Calculated properties

tetraindium tritelluride (In₄Te₃) (Pnnm)
functional: r²SCAN+rVV10
conduction-band density-of-states effective mass: 0.23 m_0
conduction band effective density of states N_c at room temperature: 2.9e+18 per cm³
energy difference between the first and second conduction bands: 0.14 eV
effective mass of holes: 0.21 m_0
m_h* (DOS): 0.37 m_0
N_v at room temperature: 5.7e+18 per cm³

Cs₃S₆TbY₂ (C2/m)
functional: r²SCAN+rVV10
conduction-band density-of-states effective mass: 1.2 m_0
conduction band effective density of states N_c at room temperature: 3.2e+19 per cm³
energy difference between the first and second conduction bands: 0.57 eV
effective mass of holes: 1.0 m_0
m_h* (DOS): 1.9 m_0
N_v at room temperature: 6.8e+19 per cm³